Calculated properties

According to RPBE//rev-vdW-DF2, the reaction cyclo[C(CH2CH3)CH2CH2CH2CH2]* → cyclo[C(CH2CH3)CH2CH2CH2CH]* + H* on Ru(0001) (remark: not checked against measurements) has a ΔEr (each adsorbed species calculated separately) of -0.70 eV. At the r²SCAN+rVV10//rev-vdW-DF2 level, scission of surface-bound COOH into surface-bound CO and OH on the Al/Ni termination of NiAl(110) (remark: not checked against measurements) shows a ΔEr (each adsorbed species calculated separately) of -0.65 eV.